According to transition-state theory on RPBE//r2SCAN+rVV10, the reaction PH3(g) → PH2* + H* (dissociative adsorption) at facing atoms of two dimer rows (bare Si and bare Si) on clean Si(001) 2×1 (2.36 nm² cell) (remark: r2SCAN+rVV10 missed its lab check on barriers; a state with two lone dangling bonds may have a lower, spin-polarized form) has a log10 of the rate constant in s⁻¹ from the adsorbed state at 400 °C of 10.2, a log10 of the rate constant in s⁻¹ from the adsorbed state at 600 °C of 10.8, a log10 of the rate constant in s⁻¹ from the adsorbed state at 800 °C of 11.1 and a log10 of the rate constant in s⁻¹ from the adsorbed state at 1000 °C of 11.4.
According to transition-state theory on HSE06-D3(BJ)//r2SCAN+rVV10, the reaction O-H* + ZnEt2 → O-ZnEt* + C2H6 (first ligand exchange) on hydroxylated monoclinic HfO2(-111), with 2.3 terminal OH and 2.3 bridging OH per nm² (1.31 nm² cell) (remark: r2SCAN+rVV10 missed its lab check on barriers; a higher saddle may lie on the way) has a log10 of the rate constant in s⁻¹ from the adsorbed state at 100 °C of 0.3, a log10 of the rate constant in s⁻¹ from the adsorbed state at 200 °C of 3.0, a log10 of the rate constant in s⁻¹ from the adsorbed state at 300 °C of 4.8 and a log10 of the rate constant in s⁻¹ from the adsorbed state at 400 °C of 6.0.
According to transition-state theory on r2SCAN+rVV10, the reaction O-SiH3* + NH3 → O-SiH2(NH2)* + H2 (co-reactant's ligand exchange; following O-H* + SiH3(NiPr2) → O-SiH3* + HNiPr2; the grafted Si is bonded to one O of the surface) on α-cristobalite SiO2(101) with 4.9 single silanols per nm² (1.63 nm² cell) (remark: this method missed its lab check on barriers; a higher saddle may lie on the way) has a log10 of the rate constant in s⁻¹ from the adsorbed state at 300 °C of 0.4 and a log10 of the rate constant in s⁻¹ from the adsorbed state at 400 °C of 1.8.
According to transition-state theory on ωB97M-V//r2SCAN+rVV10, the ligand transfer F* + AlCl(CH3)2 → CH3* + AlFCl(CH3), which hands CH3 to the added Al atom (originally bonded to 5 F) on α-AlF3 (01-12) surface with one additional AlF3 unit on it (1.92 nm² cell) (remark: r2SCAN+rVV10 missed its lab check on barriers; a higher saddle may lie on the way; the barrier may be largely the molecule's release from another site; the products lie above the transition state) has a log10 of the rate constant (s⁻¹) from the adsorbed state at 150 °C of -9.8, a log10 of the rate constant (s⁻¹) from the adsorbed state at 250 °C of -5.4 and a log10 of the rate constant (s⁻¹) from the adsorbed state at 350 °C of -2.4.
At the transition-state theory on rev-vdW-DF2//r2SCAN+rVV10 level, the etch step (*Ge)3GeH + HF(g) + H2O(g) → (*Ge)3GeF + H2(g) + H2O(g) (HF replacing H, with H2O as the proton's relay) on Ge(111) with a monolayer of H (one on each outermost Ge atom) (1.25 nm² cell) (remark: r2SCAN+rVV10 missed its lab check on barriers) shows a log10 of the rate constant in s⁻¹ for reaction from the adsorbed state at 25 °C of -8.2, a log10 of the rate constant in s⁻¹ for reaction from the adsorbed state at 250 °C of -0.2 and a log10 of the rate constant in s⁻¹ for reaction from the adsorbed state at 600 °C of 4.0.
According to transition-state theory on HSE06-D3(BJ)//r2SCAN+rVV10 with a ωB97M-V cluster correction, the reaction Cl* + H* → HCl(g) (recombinative desorption) at the two atoms of one dimer (Ge-Cl and Ge-H) on H-terminated Si0.5Ge0.5(001)-(2×1) apart from the reaction site, pseudomorphically strained to Si (−2.0%) (2.36 nm² cell) (remark: r2SCAN+rVV10 missed its lab check on barriers; one random arrangement of the alloy; the products lie above the transition state) has a log₁₀ of the first-order rate constant for barrier crossing at 400 °C, in s⁻¹ of -1.4, a log₁₀ of the first-order rate constant for barrier crossing at 600 °C, in s⁻¹ of 2.0, a log₁₀ of the first-order rate constant for barrier crossing at 800 °C, in s⁻¹ of 4.1 and a log₁₀ of the first-order rate constant for barrier crossing at 1000 °C, in s⁻¹ of 5.5.
At the transition-state theory on r2SCAN+rVV10 level, the reaction Si2H6(g) → SiH3* + SiH3* (dissociative adsorption; SiH3 goes to the As atom and SiH3 to the Si atom) at the two atoms of one dimer (bare Si and bare As) on otherwise H-passivated Si(001)-2×1 surface (2.36 nm² cell) (remark: this method missed its lab check on barriers) shows a log10 of the rate constant in s⁻¹ from the adsorbed state at 800 °C of 10.5.
According to transition-state theory on HSE06-D3(BJ)//r2SCAN+rVV10, the reaction H* + H* → H2(g) (recombinative desorption) at two top atoms that surface each other across a trough (Ge-H and Sn-H) on H-covered Ge(110) (1.36 nm² cell) (remark: r2SCAN+rVV10 missed its lab check on barriers) has a log₁₀ of the first-order rate constant for barrier crossing at 300 °C, in s⁻¹ of 2.0, a log₁₀ of the first-order rate constant for barrier crossing at 400 °C, in s⁻¹ of 3.9 and a log₁₀ of the first-order rate constant for barrier crossing at 500 °C, in s⁻¹ of 5.3.